Computed values

r²SCAN+rVV10 run on AgGeTe₂ [Pmn2₁] finished: mean interband ε″ (800–2500 nm) = 12
r2SCAN run on TiPdZn₂ [F4̄3m] finished: mean interband ε″ (800–2500 nm) = 35
r2SCAN run on Sr₈Al [I4/mmm] finished: mean interband ε″ (800–2500 nm) = 31
r2SCAN run on Zr4InAsN2 [P-6m2] finished: mean interband ε″ (800–2500 nm) = 34